Calculated properties

rutile O$_{2}$Sn (P4$_{2}$/mnm, #136), Fe interstitial migration, path: the lowest for long-range travel along one line, charge +3 / HSE06 (remark: the supercell may bias an open shell's anisotropy; not checked against measurements) / biaxial strain sensitivity of the activation energy for migration, (001) plane, tension positive: -31 meV/% / slope of the hopping barrier versus tensile strain for uniaxial loading along [100]: -6 meV/%
amorphous In-Ga-Zn oxide (In:Ga:Zn = 1:1:4), Zn atom (bonded to 4 O at 1.90 to 2.06 Å), defect-free, quenched sample 5 / r²SCAN (remark: such values missed their lab check; a learned potential made the glass) / C_Q (e²qQ/h) of ⁶⁷Zn: -20.5 MHz / EFG asymmetry parameter η: 0.44
gas-phase ligand exchange WH2Cp2 + Al(C2H5)3 → WH(C2H5)Cp2 + AlH(C2H5)2 / r²SCAN-D4//ωB97X-D3(BJ) (remark: not checked against measurements) / ΔH‡ (298 K, singlet path, vs. separated reactants): 139.2 kJ mol⁻¹
dissociation of adsorbed TiBr$_{4}$ into TiBr$_{3}$* and Br* on Al-terminated Al$_{3}$Ti(110) bearing 7.1 CH$_{3}$ per nm², surface cell area 1.4 nm² / harmonic transition-state theory on r²SCAN+rVV10//rev-vdW-DF2 (remark: the same calculation in rev-vdW-DF2 missed its lab check on clean surfaces' barriers; the layer has a lower arrangement that the search missed; the search may have missed a lower arrangement of the layer; the layer is metastable; getting through the layer probably has a higher barrier; may be too fast, as any rise to the separated fragments isn't counted) / log10 of the reactive sticking coefficient at 300 °C, neglecting site blocking by the layer: -10.4
bilayer of GaSe-type GaInSe2 (Se-In-Ga-Se from the bottom) on ZrSe2 midway between AbC AccA and AbC BaaB stacking, site order bottom to top, uppercase = anion, coherently strained layers / optB86b-vdW (remark: not checked against measurements; sensitive to the choice of valence shells) / energy relative to AbC AccA stacking: 21.90 meV per unit cell / perpendicular distance between facing atomic planes of neighbouring layers: 3.180 Å
In-Ga-O in the amorphous phase (In:Ga at. ratio 1:2), O atom (bonded to 1 In and 2 Ga at 1.85 to 2.06 Å), melt-quench model no. 5, without defects / r²SCAN (remark: such values missed their lab check; a learned potential made the glass) / C_Q(¹⁷O): 6.75 MHz / EFG asymmetry parameter η: 0.47
AlCV$_{2}$ (P6$_{3}$/mmc, #194), Nb interstitial migration / r²SCAN / magnetic moment of Nb in the lowest-energy state: 0 μ_B / ground-state relaxation volume: 20.9 Å³ / shortest Nb-C distance in the lowest-energy state: 2.13 Å / shortest Nb-Al distance in the lowest-energy state: 2.72 Å
WSe2 (P63/mmc), 2H polytype, in tension along [10-10], other stresses relaxed / r²SCAN+rVV10 / volume strain ε$_{V}$ in tension at ε = 1%: 0.6 % / volume strain ε$_{V}$ in tension at ε = 2.5%: 1.6 % / volume strain ε$_{V}$ in tension at ε = 5%: 3.1 % / volume strain ε$_{V}$ in tension at ε = 7.5%: 4.5 % / volume strain ε$_{V}$ in tension at ε = 10%: 6.0 % / volume strain ε$_{V}$ in tension at ε = 12.5%: 7.4 %
amorphous form of Ga$_{2}$O$_{3}$, O atom (bonded to 3 Ga; 3.20 Å from the defect) at an O vacancy holding two H (charge +2; as one H on metal and a hydroxyl; the missing O was bonded to 3 Ga; nearest metals Ga at 1.8 Å, Ga at 1.9 Å, Ga at 2.3 Å, Ga at 3.0 Å and Ga at 3.7 Å) / r²SCAN (remark: such values missed their lab check; a learned potential made the glass) / C_Q(¹⁷O): 4.76 MHz / EFG asymmetry parameter η: 0.81
(P + N)-doped rutile TiO$_{2}$ (16-f.u. cell, 1 Ti replaced with P, 1 O replaced with N), lowest-energy configuration in the search, zero-stress geometry, symmetry Cm, a ≤ b along the parent rutile axes / PBEsol (remark: not checked against measurements; the rutile cell is partly reconstructed; the rutile cell can't hold a distortion that may lower it; undoped rutile TiO2 comes out much too soft; includes local shifts around the defects) / average polar displacement of Ti along a: 0.005 Å / mean Ti polar displacement along the b axis: 0.042 Å / average Ti polar off-centering along c: 0.000 Å
In-Zn-O in the amorphous phase (In:Zn at. ratio 2:1), O atom (bonded to 3 In; 2.77 Å from the defect) at an O vacancy holding two H (charge 0; as two H on metals; the missing O was bonded to 3 In and 1 Zn; nearest metals In at 2.0 Å, In at 2.1 Å, In at 2.4 Å, Zn at 2.7 Å and In at 3.3 Å) / HSE06 on r²SCAN geometries (remark: such values missed their lab check; a learned potential made the glass) / C_Q(¹⁷O): 5.23 MHz
clean (111) facet of Cu$_{2}$O, ordered monolayer of the sulfonic acid C6H6O3S (R-SO3H → RSO3* + H*, R = phenyl, H* on a surface anion), molecules packed at 4.84 per nm², 3 to a cell / BEEF-vdW on rev-vdW-DF2 geometries (remark: not checked against measurements; a non-stoichiometric surface may be more stable; not every molecule is bonded to the surface; protons moved, so the layer isn't quite the equation's product; includes a rearrangement of the surface) / monolayer formation energy per molecule from the uncoated substrate and the vapor (negative values favorable): -1.58 eV
Zr(C$_{2}$H$_{5}$)I$_{3}$* → Zr(C$_{2}$H$_{4}$)I$_{3}$* + H* on D0₂₃-ZrAl$_{3}$(110), Al-terminated / rev-vdW-DF2 (remark: this method puts whole depositions too far uphill) / reaction energy with each species adsorbed separately: -0.01 eV
α-cristobalite SiO2(101) with 4.9 single silanols per nm², reaction Y-O-H* + TiCl4 → Y-O-TiCl3* + HCl (next cycle's ligand exchange; following O-H* + YCp3 → O-Y(C5H5)2* + CpH and then O-Y(C5H5)2* + H2O → O-Y(C5H5)(OH)* + CpH and then O-Y(C5H5)(OH)* + H2O → O-Y(OH)2* + CpH; the grafted Y is bonded to three O and one OH of the surface), 1.63 nm² cell / HSE06-D3(BJ)//r²SCAN+rVV10 (remark: a surface group had already gained or lost an atom, unlike in the equation; the starting fragment isn't quite the equation's) / vacuum-referenced LUMO level of the slab after the step and desorption of any gaseous product: -3.34 eV
LaF$_{3}$(0001) slab, ligand transfer F* + BBr3 → Br* + BFBr2, which hands Br to a top La atom (originally bonded to 9 F), 1.33 nm² surface cell / RPBE//r²SCAN+rVV10 (remark: not checked against measurements) / pre-reaction adsorption energy, negative for a bound state: -0.08 eV / ΔE (separated reactants → separated products): -0.58 eV / final-state energy before desorption, relative to the separated reactants: -0.69 eV / E$_{des}$ of the gaseous product: 0.11 eV
intermediate in the gas-phase exchange of ligands between RuF5 and Al(CH3)2Cl to give RuClF4 and Al(CH3)2F, quartet, with both the old and the new bonds / r²SCAN-D4//ωB97X-D3(BJ) (remark: not checked against measurements) / ΔH_298 with respect to the isolated reactants: -190.4 kJ mol⁻¹